Formula; Space group; Case; observed; Theory; Remark; Result
Al2NAs; Pm; on the lattice of Ga2NAs; -; PW91; -; theoretical band-gap energy 0.00 eV
tetralithium orthosilicate; Cmcm; on the lattice of Li4GeO4; -; PBE0@PBE; -; theoretical lowest direct band-gap energy E_dir 7.591 eV
ordered Hf0.5Zr0.5; P-6m2; +2% biaxial strain in the (0001) plane; -; DFT-PBE; -; theoretical band-gap energy 0.00 eV
Sr3NbHf2O9; P4/mmm; on the lattice of Sr3NbTi2O9; -; DFT-PBE; -; theoretical band-gap energy 0.00 eV
FeAlNP; P3m1; on the lattice of FeAlNAs; -; DFT-PBE; -; net magnetic moment μ 0.97 Bohr magnetons per atom
half-Heusler YPdBi; F-43m; -; -; DFT-PBEsol; -; "longitudinal sound speed in the polycrystalline material 3.946 km s⁻¹; transverse sound velocity vt of the polycrystalline aggregate 2.127 km s⁻¹; Debye temperature from elastic wave velocities 244.2 K"
6R-lead diiodide; R-3m; -; -; DFT (LDA); -; directionally averaged hole effective mass (harmonic mean) 0.802 mₑ
strontium zirconium telluride SrZrTe6; -; free-standing 2D crystal; -; DFT-PBE; doubtful; E_vac − EF 4.20 eV
LiAsF6; R-3; +2% biaxial strain in the (10-10) plane; -; DFT-PBE; -; volume 13.2 Å³ per atom
CuIr2P2I2; F-43m; -; -; DFT-PBE; -; formation energy from the elements -0.05 eV/atom
3R-WS2; R3m; -; WS2 (hexagonal, P63/mmc): formation enthalpy -259.4 kJ/mol (298 K); rev-vdW-DF2; -; formation energy from the elements -1.02 eV/atom
ordered Hf0.25Ti0.75Si; Pm; Pm order with 30% unlike pairs; -; DFT-PBE; -; volume 15.6 Å³ per atom
FeZnAsCl; Cm; +1.2% biaxial strain in the (001) plane; -; PBE+D3(BJ); doubtful; near-Fermi-level density of states (DOS, window half-width ≈ 0.4 eV) 0.727 states/eV per atom
GeZnO2; P4/nmm; -; -; DFT-PBE; -; theoretical band-gap energy 0.00 eV
ordered Sn0.5Si0.5O2; Cmmm; -; -; DFT-PBEsol; -; static relative permittivity 12.9
lanthanum iron silicide LaFeSi; P4/nmm; -3% uniaxial strain along [001]; -; DFT-r2SCAN; -; volume 19.6 Å³ per atom
Cd2SnGeO6; R3; -; -; DFT-HSE06; -; theoretical lowest direct band-gap energy E_dir 2.770 eV
tin cadmium oxide Sn2CdO3; Cmm2; -; -; PBE+D3(BJ); doubtful; b-axis lattice constant 16.33 angstrom
hafnium dioxide; -; free-standing 2D crystal; -; HSE06@PBE; -; theoretical band-gap energy 5.17 eV
hafnium tungsten titanium oxide Hf2WTiO8; C2/m; +1.6% biaxial strain in the (010) plane, other dimensions held; -; DFT-PBE; doubtful; near-Fermi-level density of states (DOS, window half-width ≈ 0.4 eV) 0.543 states/eV per atom
Zr2Ti3N5; R-3m; -2% uniaxial strain along [1-100]; -; DFT-PBE; -; volume 10.5 Å³ per atom
barium zirconium titanium oxide Ba2ZrTiO6; P4/mmm; +3% uniaxial strain along [110], other dimensions held; -; DFT (LDA); -; theoretical lowest direct band-gap energy E_dir 1.845 eV
ordered Hf0.5Ti0.5O2; P4/mmm; -; Hf0.5Ti0.5O2 (orthorhombic, Pbcn): refractive index 2.08 (film, at 550 nm, as deposited, XPS Hf:Ti 0.48:0.52); DFT-PBEsol; -; "lowest optical-branch frequency at the BZ center (negative for an imaginary mode) -305.9 1/cm; average high-frequency dielectric constant 7.689; n∞ (orientational average) 2.773"
potassium cadmium phosphide K4CdP2; R-3m; +1.6% uniaxial strain along [11-20], other dimensions held; -; DFT-PBEsol; -; "strain energy 0.850 meV/atom; uniaxial stress (+ tensile, − compressive) 0.478 GPa"